Computed values

Within HSE06+MBD-FI (on r2SCAN+rVV10's structures), 1T-VS₂ (P3̄m1, trigonal) (scheme: MBD-FI, parts: layers) is found to have a HSE06+MBD-FI exfoliation energy of 18.6 meV Å⁻². rhombohedral BS (scheme: MBD-FI, parts: layers) was studied in HSE06+MBD-FI, where its HSE06+MBD-FI exfoliation energy equals 12.3 meV Å⁻². Within HSE06+MBD-FI (on r2SCAN+rVV10's structures), hexagonal NaSnP (P6₃mc, hexagonal) (scheme: MBD-FI, parts: layers) (remark: unreliable with an alkali metal) is found to have a HSE06+MBD-FI exfoliation energy of 77.3 meV Å⁻². Within HSE06+MBD-FI (on r2SCAN+D4's structures), orthorhombic GaGe₂Si₁₅Te₂ (Cmc2₁, orthorhombic) (scheme: MBD-FI, parts: layers) is found to have a HSE06+MBD-FI exfoliation energy of 14.1 meV Å⁻².